{"compound": "[Ir(H2O)6]³⁺(aq) + NH3(aq) ⇌ [Ir(NH3)(H2O)5]³⁺(aq) + H2O", "method": "ωB97M-V/SMD//B3LYP-D4 with 12 explicit outer waters plus a DLPNO-CCSD(T) correction found without them", "remark": "the same calculation in ωB97M-V/SMD missed its lab check; the method's mean absolute error on like measurements is 2.3 log units", "log stability constant (log₁₀ K) at 25 °C": 13.2}
{"compound": "Cl⁻ coordination to aqueous [RhCl4(H2O)2]⁻ that releases H2O and forms [RhCl5(H2O)]²⁻", "method": "r²SCAN-D4/SMD//B3LYP-D4 with 12 explicit outer waters", "remark": "the same calculation in ωB97M-V/SMD missed its lab check; the method's mean absolute error on like measurements is 1.9 log units", "log stability constant (log₁₀ K) at 25 °C": -1.9}